Calculated properties

According to ωB97X-D3(BJ), gaseous WO3⁻ (doublet, anion of: tungsten trioxide) has a W-O distance (center to ligand) of 1.752 Å and a O-W-O angle of 116 degrees.

According to B3LYP-D4/C-PCM, the first transition state in the aqueous cleavage of the W-O bond of WO2(OH)-OWO2OH (a cluster model of WO3) by two HF (3 further explicit waters, etchant at 1 mol/L, its parts already together, a path on which the metal first binds the new group; at this point: W-F forms) has a W-O distance (bond to the leaving group) of 1.840 Å, a magnitude of the imaginary frequency of 89 cm-1, a W-F distance (forming bond) of 2.894 Å and an angle between the forming bond and the bond to the leaving group of 76 degrees.

According to PBE0-D3(BJ), gaseous WOF4(NH3) has a W-O distance (centre to ligand) of 1.677 Å, a W-F distance (centre to ligand) of 1.860 Å, a W-N distance (centre to ligand) of 2.405 Å, an intrinsic atomic orbital charge on the central W of 2.25 e and a Bader charge on the central W of 3.30 e.

At the ωB97X-D3(BJ) level, gaseous WO(NH2) (name: amidooxotungsten) shows a W-O distance of 1.696 Å, a W-N distance of 1.969 Å and a N-W-O angle of 134 degrees.

At the ωB97X-D3(BJ) level, an intermediate of the gas-phase oxygen transfer WO3 + CO → WO2 + CO2 (singlet, with both the old and the new bonds) shows a W-O distance (bond that the reaction breaks) of 1.97 Å, a W-O Mayer bond order (bond that the reaction breaks) of 0.84, a C-O distance (bond that the reaction forms) of 1.35 Å and a C-O Mayer bond order (bond that the reaction forms) of 0.93.